Simulation summary

At the LAK on r²SCAN geometries level, an O atom (of a hydroxyl; neighbours Ga at 1.94 Å (which has 3 O), Ga at 2.03 Å (6 O), Zn at 2.10 Å (5 O); H at 1.019 Å; 1.02 Å from the defect) at interstitial H (charge -1; as a hydroxyl; nearest metals Zn at 2.5 Å, Ga at 2.5 Å, Ga at 2.6 Å, Ga at 2.6 Å and Ga at 2.8 Å) in amorphous gallium zinc oxide with an atomic Ga:Zn ratio of 5:1 (remark: such values missed their lab check; a learned potential made the glass; metals trap two of the electrons) shows an oxygen-17 quadrupolar coupling C_Q of 4.31 MHz and a quadrupole asymmetry parameter η of 0.67.
At the HSE06 on r²SCAN geometries level, an O atom (bonded to 1 In and 2 Ga; 3.09 Å from the defect) at an O vacancy holding two H (charge 0; as two H on metals; the missing O was bonded to 3 Ga; nearest metals Ga at 1.9 Å, Ga at 1.9 Å, Ga at 2.1 Å, Ga at 3.1 Å and Ga at 3.6 Å) in amorphous indium gallium oxide with an atomic In:Ga ratio of 1:5 (remark: such values missed their lab check; a learned potential made the glass) shows an oxygen-17 quadrupolar coupling C_Q of 4.85 MHz.
At the LAK on r²SCAN geometries level, an O atom (bonded to 1 In and 3 Zn; 3.45 Å from the defect) at an O vacancy (charge 0; the missing O was bonded to 1 In and 3 Zn; nearest metals In at 1.7 Å, Zn at 1.8 Å, Zn at 2.1 Å, Zn at 2.5 Å and In at 3.3 Å) in amorphous indium zinc oxide with an atomic In:Zn ratio of 1:3 (remark: such values missed their lab check; a learned potential made the glass; it may ionize in a larger cell) shows an oxygen-17 quadrupolar coupling C_Q of 2.10 MHz.
At the LAK on r²SCAN geometries level, an O atom (bonded to 4 Zn; 2.96 Å from the defect) at an O vacancy holding one H (charge +1; as H on metal; the missing O was bonded to 2 In and 1 Zn; nearest metals Zn at 2.0 Å, In at 2.1 Å, In at 2.5 Å, Zn at 2.8 Å and Zn at 3.2 Å) in amorphous In-Zn oxide (In:Zn = 1:5) (remark: such values missed their lab check; a learned potential made the glass) shows an oxygen-17 quadrupolar coupling C_Q of -2.35 MHz.
At the LAK on r²SCAN geometries level, an O atom (bonded to 1 In and 3 Ga at 1.86 to 2.23 Å) in amorphous indium gallium oxide with an atomic In:Ga ratio of 1:2 (defect-free, melt-quenched sample 8) (remark: such values missed their lab check; a learned potential made the glass) shows an oxygen-17 quadrupolar coupling C_Q of 2.42 MHz.
At the HSE06 on r²SCAN geometries level, an O atom (bonded to 4 Ga; 3.35 Å from the defect) at interstitial H (charge -1; as a hydroxyl; nearest metals Ga at 2.5 Å, Ga at 2.6 Å, Ga at 2.9 Å, Ga at 3.2 Å and Ga at 3.2 Å) in Ga$_{2}$O$_{3}$ in the amorphous phase (remark: such values missed their lab check; a learned potential made the glass; it may ionize in a larger cell; metals trap two of the electrons; the sign means little, as η is near 1) shows an oxygen-17 quadrupolar coupling C_Q of -2.32 MHz.
According to HSE06 on r²SCAN geometries, an O atom (bonded to 2 Ga and 1 Zn; 2.67 Å from the defect) at interstitial H (charge +1; as a hydroxyl; nearest metals Ga at 2.4 Å, Ga at 2.5 Å, Zn at 2.8 Å, Zn at 2.8 Å and Ga at 3.0 Å) in amorphous gallium zinc oxide with an atomic Ga:Zn ratio of 1:1 (remark: such values missed their lab check; a learned potential made the glass) has an oxygen-17 quadrupolar coupling C_Q of 5.37 MHz.
At the HSE06 on r²SCAN geometries level, an O atom (bonded to 3 Ga; 2.84 Å from the defect) at an O vacancy (charge +2; the missing O was bonded to 3 Ga; nearest metals Ga at 2.4 Å, Ga at 2.7 Å, Ga at 2.9 Å, Ga at 3.3 Å and Ga at 3.5 Å) in amorphous mixed oxide of indium, gallium and zinc in the atomic proportions 1:4:1 (remark: such values missed their lab check; a learned potential made the glass) shows an oxygen-17 quadrupolar coupling C_Q of 4.95 MHz.